Calculated properties

Compound & Symmetry & Functional & Result \\
\hline
AuAg2AsTe4 & P2/m, no. 10 & r2SCAN+rVV10 & elastic tensor component C46 13.0 GPa \\
Cu2Rh3Sr & P6/mmm, no. 191 & r2SCAN & DOS at EF 0.58 per eV per atom \\
CeCsS2Cl & P21/m, no. 11 & r2SCAN+rVV10 & electron effective mass mn* (density of states) 31 m0; NC (300 K) 4.4e+21 per cm³; E_CB2 − E_CB1 0.00 eV; hole effective mass mh* 3.6 m0; density-of-states mass md* for holes 5.0 m0; Nv at room temperature 2.8e+20 per cm³ \\
VNaRb2OF5 & I4mm, no. 107 & r2SCAN+U & V/N 15 A^3/atom \\